Simulation summary

Q: What does HSE12s give for the (100) face of orthorhombic Ir3Co in Imm2, #44 (8.1 Å thick film) (remark: doubtful)?
A: The E_vac − EF is 4.68 eV.

Q: What does HISS give for the (11-20) face of hexagonal MgTi4InN2 in P-6m2, #187 (7.6 Å thick film)?
A: The E_vac − EF is 3.40 eV.

Q: What does r²SCAN+rVV10 give for the (110) face of cubic NbCoCuIn in F-43m, #216 (6.5 Å thick film)?
A: The E_vac − EF is 4.59 eV.

Task: estimate the HSE06 hybrid DFT result for the (0001) face of hexagonal CaMg3Cu3 in P6_3/m, #176 (4.2 Å thick film).
Answer: E_vac − EF 2.82 eV

Task: estimate the GGA-PBEsol result for the (110) surface of Co8Si in I4/mmm (20.8 Å film).
Answer: E_vac − EF 4.88 eV

Q: What does vdW-DF2 give for the (010) surface of HfCoSi in Pnma (7.6 Å film)?
A: The E_vac − EF is 4.67 eV.

Task: estimate the DFT-LDA result for the (0001) face of rhombohedral GaAlP2 in R-3m, #166 (12.9 Å thick film).
Answer: E_vac − EF 4.56 eV

Q: What does HSE06 hybrid DFT give for the (110) surface of Mn5Fe2Ni3 in Cmmm (6.9 Å film) (remark: doubtful)?
A: The E_vac − EF is 3.86 eV.

Task: estimate the r2SCAN meta-GGA result for the (110) face of tetragonal TiAu3Zn2 in P4/mmm, #123 (4.3 Å thick film).
Answer: E_vac − EF 4.34 eV

Task: estimate the r2SCAN meta-GGA result for a (100) surface slab of RuCuAl4 (with a thickness of about 12 Å).
Answer: E_vac − EF 4.36 eV

Q: What does HSE03 give for the (101) surface of Hf5AlPb2 in I4/mcm (9.8 Å film)?
A: The E_vac − EF is 3.71 eV.

Task: estimate the DFT-LDA result for the (001) face of orthorhombic HfVO4 in Pmmm, #47 (10.0 Å thick film).
Answer: E_vac − EF 7.07 eV